Computed values

Formula	Space group	Functional	Remark	Elastic Debye temperature θ_D [K]
Hf4ZrCo5	P4/mmm	r2SCAN	doubtful	348.4
Ca3PbCu4As4F4	I4mm	PET-MAD-S 1.6 (machine-learned potential)	-	258.6
Ga6P5As	C2	HSE06	-	429.7
Mg5ZnGa6	Immm	PBEsol	-	276.6
Cd3AlGa2Bi3Te3	Cm	r2SCAN	-	181.4
La2Rh2Ga	Cmce	PBEsol	-	166.6
Ga2Al3PAs4	Imm2	PET-MAD-S 1.6 (machine-learned potential)	-	372.7
Ag2SiS3	Cmc21	PET-OMAD-S (machine-learned potential)	-	234.8